Computed values

Compound, System, Functional, Remark, Enthalpy at 298 K with respect to the infinitely separated reactants [kJ mol⁻¹]
the product complex of the gas-phase silylation Mo(N(CH3)2)4 + SiH4 → Mo(N(CH3)2)3(SiH3) + HN(CH3)2, singlet, ωB97M-V//ωB97X-D3(BJ), not checked against measurements, 24.5
intermediate of the gas-phase ligand exchange Nb((CH3)3CN)(N(CH3)2)3 + BH3 → NbH((CH3)3CN)(N(CH3)2)2 + BH2N(CH3)2, "singlet state, after bond formation but before bond cleavage", PW6B95-D3(BJ)//ωB97X-D3(BJ), not checked against measurements, -199.7
association complex formed by Ti(CH₃)Cl₃ and AlH₃ in the gas phase before they exchange ligands to yield TiHCl₃ and AlH₂(CH₃), calculated as a singlet, ωB97M-V//ωB97X-D3(BJ), not checked against measurements, -80.9
the product complex of the gas-phase reaction MoCl5 + Si(OCH3)(OSiH3)3 → Mo(OSi(OSiH3)3)Cl4 + CH3Cl, doublet; second reactant: a molecular model of a methoxy group; surface modeled: silica, ωB97M-V//ωB97X-D3(BJ), not checked against measurements, -100.5
reactant complex of the gas-phase ligand exchange RhCp(CO)2 + AlCl3 → RhCl(CO)2 + AlCpCl2, calculated as a singlet, ωB97M-V//ωB97X-D3(BJ), not checked against measurements, -112.6
pre-reaction complex for the gas-phase reaction MoOCl₄ + SiF(OH)(OSiH₃)₂ → MoO(OSiF(OSiH₃)₂)Cl₃ + HCl, singlet; second reactant: a molecular model of a silanol beside a fluoride; surface modeled: silica, r²SCAN-D4//ωB97X-D3(BJ), not checked against measurements, -58.7
an intermediate of the gas-phase ligand exchange MoH2Cp2 + Al(CH3)3 → MoH2(CH3)Cp + Al(CH3)2Cp, "singlet, with both the old and the new bonds", PW6B95-D3(BJ)//ωB97X-D3(BJ), not checked against measurements, 158.4
reactant complex of the gas-phase ligand exchange MoOF4 + SiH3N(CH3)2 → MoO(N(CH3)2)F3 + SiH3F, calculated as a singlet, PBE0-D3(BJ)//ωB97X-D3(BJ), not checked against measurements, -74.7
association complex formed by NbBr₅ and Al(CH₃)₂Cl in the gas phase before they exchange ligands to yield NbBr₄Cl and Al(CH₃)₂Br, calculated as a singlet, ωB97M-V//ωB97X-D3(BJ), not checked against measurements, -35.1
the reactant complex of the gas-phase protolysis NiCl2 + CH3OH → Ni(CH3O)Cl + HCl, triplet, PW6B95-D3(BJ)//ωB97X-D3(BJ), not checked against measurements, -87.4
gas-phase adduct of SiH₂Cl₂ with N₂H₄ preceding protonolysis to SiH₂ClNHNH₂ and HCl, calculated as a singlet, ωB97M-V//ωB97X-D3(BJ), not checked against measurements, -26.1
reactant complex of the gas-phase ligand exchange Pt(acac)2 + AlH(CH3)2 → PtH(acac) + Al(acac)(CH3)2, singlet; acac: acetylacetonate, r²SCAN-D4//ωB97X-D3(BJ), not checked against measurements, -69.2
reactant complex of the gas-phase protolysis ZnCl2 + HN(CH3)2 → Zn(N(CH3)2)Cl + HCl, calculated as a singlet, r²SCAN-D4//ωB97X-D3(BJ), not checked against measurements, -111.8
reactant complex of the gas-phase ligand exchange Mo(CH2CHCH2)Cp(CO)2 + AlCl3 → MoCpCl(CO)2 + Al(CH2CHCH2)Cl2, calculated as a singlet, PBE0-D3(BJ)//ωB97X-D3(BJ), not checked against measurements, -103.4
gas-phase adduct of TaI₅ with N₂H₄ preceding protonolysis to Ta(NH₂NH)I₄ and HI, calculated as a singlet, PBE0-D3(BJ)//ωB97X-D3(BJ), not checked against measurements, -110.8
the reactant complex of the gas-phase abstraction Rh(acac)(cod) + H → Rh(cyclo[CH2CH2CHCHCH2CHCHCH])(acac) + H2, "doublet; acac: acetylacetonate, cod: 1,5-cyclooctadiene", PBE0-D3(BJ)//ωB97X-D3(BJ), not checked against measurements, -89.7